First-principles data

compound & case & method & remark & QCC C_Q for Zn-67 [MHz] \\
\hline
underdense amorphous InGaZnO$_{4}$ of density 5.53 g/cm³ & Zn atom (bonded to 4 O; 3.68 Å from the defect) at interstitial H (charge +1; as a hydroxyl; nearest metals In at 2.5 Å, Zn at 2.6 Å, Zn at 2.8 Å, Ga at 2.9 Å and Zn at 3.2 Å) & LAK on r²SCAN geometries & such values missed their lab check; a learned potential made the glass & -26.4 \\